Calculated properties

[PBEsol] Ir-Co compound Ir3Co (space group Cmmm, #65), +1.5% (001) biaxial strain: density of electronic states g(E) within roughly 0.4 eV on either side of the Fermi level = 1.225 states/eV per atom, largest atomic spin magnetic moment = 1.433 μB, E_strained − E_unstrained = 12.72 meV/atom, average in-plane stress (tensile positive) = 9.945 GPa